Computed values

triclinic CsCuHg2Si2Te6 in P-1 was studied in r2SCAN+rVV10, where its volume equals 34.2 Å³ per atom.
Ge2TeSe in Pmc21 was studied in r2SCAN+rVV10, where its elastic shear modulus equals 17 GPa and its E equals 42 GPa.
Mg20Zn7Mn8O35 in R-3 was studied in DFT-r2SCAN, where its volume equals 9.7 Å³ per atom.
Within RPBE, the (0 1 0) facet of orthorhombic SrLaNiCu2 in Cmcm (remark: on (010), next to Cu, La, Ni and Sr) is found to have a RPBE dissociative adsorption energy of N2 (adjacent fragments) of -1.38 eV.